First-principles data

Task: estimate the r2SCAN result for the (010) surface of RhZn2Ga [P21/m] (8.3 Å film).
Answer: mean distance to the nearest neighbour 2.528 Å, distance between the film's outermost nuclei 6.761 Å and shortest distance between two atoms 2.383 Å

Task: estimate the HSE12 result for Sc3Pd2Cu [No. 164].
Answer: theoretical band gap 0.00 eV

Q: What does PBEsol give for Ta3C2N [No. 40]?
A: The volume is 11.7 Å³ per atom.

Q: What does HSE06 give for K3Cd3OCl8 [No. 1] (distant dopant pair) (remark: doubtful: it includes the strain energy of another functional's geometry)?
A: The interaction energy of the pair (negative for attraction) is 0.221 eV.